Task: estimate the HSE result for the (10-2) surface of C16H10AgClN2O4 [Pc] (ending in 2 O over AgHCl, from the bulk band edges).
Answer: ionisation energy 7.50 eV

Q: What does HSE give for C₁₂H₂₄MgO₂(111) surface [P1̄, No. 2] (outermost layer H (out of H₆C₃), subsurface H, H₂C (out of H₈C₅), H₆C₄ (out of H₈C₅), H, H₅C₃ (out of H₆C₃) and HO, from the bulk band edges)?
A: The ionisation energy is 4.27 eV.

Q: What does HSE give for γ-tellurium(IV) oxide(001) surface (outermost layer O, subsurface Te, from the bulk band edges)?
A: The ionisation energy is 6.15 eV.

Q: What does r2SCAN+rVV10 give for Cs₃BiO₃(110) surface [P2₁3, No. 198] (outermost layer O, subsurface CsO₂, from the bulk band edges)?
A: The ionisation energy is 4.19 eV.

Task: estimate the HSE result for TlFe₂S₃(101̄) surface [P2₁/m, No. 11] (outermost layer Tl, subsurface S, from the bulk band edges).
Answer: ionisation energy 6.07 eV

Q: What does HSE give for Cd₅ZnO₆(111̄) surface [C2/m, No. 12] (outermost layer O, subsurface 2 Cd, from the bulk band edges)?
A: The ionisation energy is 5.87 eV.

Task: estimate the r²SCAN result for the (110) facet of bismuth tetratitanate (Bi₂Ti₄O₁₁) [C2/m, No. 12] (outermost layer Bi, subsurface O, from the bulk band edges).
Answer: ionisation energy 6.26 eV

Task: estimate the r²SCAN result for the (01-11) surface of Ba3SrTa2O9 [P-3m1] (ending in half a plane of BaO over Ba, from the bulk band edges).
Answer: ionisation energy 3.93 eV